SiO2 in P-1, No. 2, neutral Si monovacancy (V_Si) (site 1 of 2), 36-atom simulation cell | PBEsol (remark: doubtful: differences from other cells or methods may come from unequal k-meshes, smearings or other settings) | largest spin moment on one atom 0.796 μB
SiGe in P-3m1, No. 164, (11-20) surface, hydrogen-terminated film, 9.9 Å thick | HSE06 | calculated band gap 1.77 eV; vs lab value: Si0.5Ge0.5 (alloy, amorphous): optical gap 1.45 eV (film, hydrogenated a-Si,Ge:H, about 50 at.% Ge, glow discharge, Tauc plot)